crystal  space group  system  method  remark  result
wurtzite GaN  P63mc  vacancy of Ga next to interstitial F, charge -2, Cs symmetry  HSE06 at r2SCAN's lattice  -  bond length F-N (at the defect) 1.427 Å
Ru(0001) slab with an ordered (2×2) overlayer of O adatoms in threefold hcp positions (¼ monolayer)  -  F atom (in FN; bonded to N) of reacted NF3 (split into FN (on Ru) and 2 × F (on Ru)), adsorbed at an areal density of 0.99/nm²  r2SCAN+rVV10  other products may be lower  bond length F-N 1.40 Å; height above the adsorbate-free surface's top heavy atom 1.5 Å
amorphous Al₂O₃ with a surface fluorine density of 7.2 nm⁻²  -  F atom (in a molecule with no bond to the surface; bonded to N; one of 2 alike) of intact adsorbed NF3, adsorbed at an areal density of 0.90/nm²  r2SCAN+rVV10  one small patch, and a learned potential made the glass; the surface is metastable, as it has a lower form; partly dissociated, with a bond stretched by over 18%; at best metastable, as a reacted form is lower  bond length F-N 1.32 Å; height above the adsorbate-free surface's top heavy atom 0.8 Å
dehydrated amorphous SiO₂ surface exposing strained silicon atoms and bearing 1.4 free OH groups per square nanometer  -  F atom (in FN; bonded to N; accepting an H bond from O) of reacted NF3 (split into FNO (with O from the slab, with no bond to the surface) and 2 × F (on Si)), adsorbed at an areal density of 0.69/nm²  r2SCAN+rVV10  one small patch, and a learned potential made the glass; the surface is metastable, as it has a lower form; other products may be lower  bond length F-N 1.64 Å; hydrogen-bond length from H to its acceptor (accepted from O) 1.86 Å; height above the adsorbate-free surface's top heavy atom -1.0 Å